r2SCAN+rVV10 gives TlHgAsS₃ in Cmce (calculated at 300 K) a lattice thermal conductivity along the a axis within a single 100 nm grain of 0.45 W/m·K, a grain-interior phonon thermal conductivity parallel to b at 100 nm grain size of 0.54 W/m·K and a lattice thermal conductivity along the c axis within a single 100 nm grain of 0.29 W/m·K.
r2SCAN + SOC predicts that Li6Nb2O7 in P-1 (remark: The undoped crystal's own electrons and holes change the coefficient by 10 μV/K or more up to 10¹⁹ per cm³ at 600 K and up to 10²⁰ at 900 K, and the second set's often at heavier doping and lower temperature too. Those values hang on the gap, and on giving electrons and holes the same relaxation time. r2SCAN usually makes a gap too narrow. HSE06 gives these bands a gap of 1.28 eV) has an intrinsic Seebeck coefficient along the direction of highest electrical conductivity at 300 K of 461 μV/K, an intrinsic Seebeck coefficient along the direction of highest electrical conductivity at 600 K of 300 μV/K, an intrinsic Seebeck coefficient along the direction of highest electrical conductivity at 900 K of 239 μV/K, a Seebeck coeff. (intrinsic, 2nd most conductive direction, 300 K) of -769 μV/K, a Seebeck coeff. (intrinsic, 2nd most conductive direction, 600 K) of -448 μV/K and a Seebeck coeff. (intrinsic, 2nd most conductive direction, 900 K) of -352 μV/K.
r2SCAN + SOC gives electrons in Ca3Si2O7 in P21/c a thermopower S with 1e+18 carriers/cm³ at 900 K of -559 μV/K, a thermopower S with 1e+19 carriers/cm³ at 900 K of -362 μV/K and a thermopower S with 1e+20 carriers/cm³ at 900 K of -176 μV/K.
DFT-r2SCAN predicts that SrBr₂·H₂O in Pnma has a cV(298 K) of 0.425 J/(g K).
DFT-r2SCAN gives luzonite-type InGa3P4 in P-43m (at 600 K) a third- to second-order force ratio F3/F2 in percent at classical thermal displacements of 22, a % of heat-carrying phonon scattering from 4ph processes of 32 and a Wigner coherence term as a percentage of total κL of 1.
DFT-r2SCAN gives B1 AlN a max. polar LO freq. of 904 1/cm. Experimentally, AlN (wurtzite, P63mc) has a zone-centre LO phonon of 888 cm⁻¹ (A1 (E parallel to c)).
DFT-r2SCAN gives MnCoRhGa in F4̄3m a one-dimensional r.m.s. amplitude of vibration of manganese atoms at 298 K of 0.068 Å, a one-dimensional r.m.s. amplitude of vibration of cobalt atoms at 298 K of 0.071 Å, a one-dimensional r.m.s. amplitude of vibration of rhodium atoms at 298 K of 0.066 Å and a one-dimensional r.m.s. amplitude of vibration of gallium atoms at 298 K of 0.071 Å.
DFT-r2SCAN gives DyPt₄In₄ in P6₃/mmc a resistivity ρ at 300 K of 15.0 micro-ohm cm.